Computed values

formula & space group & case & functional & longest Se bond length in the first coordination shell [Å] & average transverse strain [%] \\
\hline
Cu$_2$GeSe$_3$ (copper germanium selenide) & Cc & uniaxial [100] strain of +1% & DFT (PBEsol) & 2.506 & -0.301 \\